formula	space group	case	functional	remark	result
Co$_2$AlSi(110) slab	Fm-3m, No. 225	3.9 Å thick	HSE06 hybrid DFT	doubtful: it includes the strain energy of another functional's geometry	γ$_{surf}$ 1.76 J m-2
ordered Ba$_{0.5}$Sr$_{0.5}$PtAl$_6$	I4/mmm, No. 139	-	SCAN	doubtful: it includes the strain energy of another functional's geometry	E$_{mix}$ (ref. BaPtAl$_6$ and SrPtAl$_6$, both P4/mmm) 0.857 meV atom⁻¹
Na$_2$Ga$_2$GeS$_6$	Fdd2, No. 43	neutral vacancy on the Ga sublattice, 44-atom supercell	HSE06 hybrid DFT	-	mean outward displacement of first-shell atoms from the defect site -0.430 Å; maximum host-atom displacement Δr$_{max}$ 0.996 Å
ordered YIn$_{0.5}$Al$_{0.5}$N$_2$	Pm, No. 6	neutral vacancy on the In sublattice, pure-element reservoirs, 32-atom supercell	mBEEF	doubtful: it includes the strain energy of another functional's geometry	formation energy E$_f$ 4.87 eV
BeCdGeO4	I-4	Bi substituting for Ge, 1 in 5	r2SCAN meta-GGA	-	net μ$_{spin}$ per cell 1 Bohr magnetons; max. atomic spin moment m$_s$ 0.174 Bohr magnetons
KZnSb	P-6m2, No. 187	Li substitutional on Zn, on 1 of 8 sublattice sites	HSE12s	-	theoretical highest occupied to lowest unoccupied eigenvalue gap 0.000 eV
YTe2	-	(100) film, about 11 Å thick	BEEF-vdW	-	E$_{vac}$ − E$_F$ 5.34 eV
FeW$_{15}$B$_8$	Imm2, No. 44	-	r2SCAN+rVV10	-	electronic DOS in a window of about ±0.4 eV centered on the Fermi energy 0.477 states/eV per atom; spin polarization P close to the Fermi level -5.79 %; max. atomic spin moment m$_s$ 2.461 Bohr magnetons
BaCaZnNSb	P2$_1$/m, No. 11	-	DFT (PBEsol)	doubtful: the gap is so narrow that the bands may be inverted	directional harmonic mean hole mass ⟨1/m$_h$*⟩⁻¹ 0.204 m₀
Mn4Rh3AuSb4	P-43m	-	DFT (PBEsol)	-	formation energy from the elements -0.15 eV/atom
1T-titanium disulphide	-	Li substitutional on Ti, on 1 of 9 sublattice sites	r2SCAN meta-GGA	doubtful: it includes the strain energy of another functional's geometry	substitution energy E$_{sub}$ 4.87 eV
Ti$_3$Ta$_3$C$_4$Si$_2$	P-3m1, No. 164	neutral C interstitial, 48-atom supercell	HSE06 hybrid DFT	-	electronic DOS in a window of about ±0.4 eV centered on the Fermi energy 0.260 states/eV per atom
ordered Hf$_{0.5}$Ti$_{0.5}$SSe	P2/m, No. 10	nanosheet, 2 monolayers	r2SCAN+D3(BJ)	-	energy of cleavage 0.39 J m-2
TlO$_3$Cl	R3m, No. 160	neutral vacancy on the Tl sublattice, pure-element reservoirs, 35-atom supercell	SevenNet-0 (machine-learned potential)	doubtful: it relaxed to a cell whose proportions differ from the given one's by over 8%	formation energy E$_f$ 1.87 eV
MgIn$_2$(10-10) slab	P-62m, No. 189	4.8 Å thick	r2SCAN meta-GGA	doubtful	electronic DOS in a window of about ±0.2 eV centered on the Fermi energy 0.520 states/eV per atom
Ca4Zn3Sn	R-3m	(10-10) surface, 7.5 Å film	HSE06 hybrid DFT	-	E$_{vac}$ − E$_F$ 3.01 eV
B5N2PAs2	Cm	neutral B vacancy (site 4 of 5), 30-atom cell, from the pure elements	PET-OMat-S (machine-learned potential)	-	formation energy E$_f$ -0.09 eV
Y$_3$NpSb$_4$	Pm-3m, No. 221	-	HSE06 hybrid DFT	-	theoretical bandgap energy 0.00 eV
L12 Fe$_3$Ge	-	Sn substitutional on Fe, 8.33% Sn-doped	DFT (PBEsol)	-	average bond length at the dopant site (12 nearest neighbors) 2.657 Å; per-atom volume change ΔV/V$_0$ 3.042 %
SrMg$_2$Pt	R3m, No. 160	-	HSE06 hybrid DFT	-	electronic DOS in a window of about ±0.2 eV centered on the Fermi energy 0.465 states/eV per atom; average Fermi velocity 7.143 10⁵ m/s
BaLaCuS$_3$	Cmcm, No. 63	-	DFT (PBEsol)	-	strong-absorption onset (α = 10 μm⁻¹) 2.781 eV; optical reflectivity at a wavelength of 589 nm 25.92 %; index of refraction at 589 nm 3.070; absorption index k at 589 nm 0.110; index of refraction at 193 nm 2.160; absorption index k at 193 nm 1.766
PtSSe	Cm, No. 8	-	HSE06+D3(BJ)	doubtful: the gap is so narrow that the bands may be crossed or inverted	theoretical bandgap energy 0.08 eV
Ti$_2$PdSi$_2$	C2/m, No. 12	neutral Pd-on-Ti antisite (site 1 of 2), pure-element reservoirs, 30-atom supercell	PET-OMAD-S (machine-learned potential)	-	formation energy E$_f$ 0.98 eV
ScHCl	R-3m, No. 166	nanosheet, thickness 1 layer	DFT-LDA	-	E$_{vac}$ − E$_F$ 4.11 eV